DFT results

| Compound | Symmetry | Theory | Result |
|---|---|---|---|
| NaLi5Zn3S6 | P31m, #157 | r²SCAN | minimum principal piezoelectric strain coefficient for a field along the polar axis 0.0 pC/N; maximum shear piezoelectric coefficient 54.8 pC/N; maximum thickness-shear electromechanical coupling coefficient k² 24.4 % |
| Ca3SnI2 | P-3m1 | r2SCAN+rVV10 | magnetization M 0.00 μ_B/atom |